Computed values

| compound | symmetry | functional | threshold energy for interband transitions to give ε″ = 1 (most conductive or averaged polarisation) [eV] | lowest plasmon energy for the electric field along the most conductive direction or averaged over directions [eV] |
|---|---|---|---|---|
| RbV4O10 | C2/m | r2SCAN, for the best-conducting or the mean polarisation | 0.81 | 0.62 |